DFT results

| Crystal | Case | Theory | Remark | Log10 of the backward rate constant in s⁻¹ (300 °C, per site at unit coverages) |
|---|---|---|---|---|
| MoCl₂(ads) → MoCl(ads) + Cl(ads) on Mo(110) at a C precoverage of 5.3 nm⁻² | 1.12 nm² surface supercell | harmonic transition-state theory on rev-vdW-DF2 | this method missed its lab check on clean surfaces' barriers; the surface itself rearranges; the layer rearranges into a higher form than its reference, and a lower one may exist; the layer has a lower arrangement that the search missed | 4.2 |